DFT results

Crystal	Space group	Functional	Remark	Formation energy [eV/atom]
PbHg2Zn3Se6	Pmm2	HSE06 hybrid DFT	-	-0.6
RuCuAl4	C2/m, #12	PET-OMat-S (machine-learned potential)	doubtful: it relaxed to a cell whose proportions differ from the given one's by over 8%	-0.3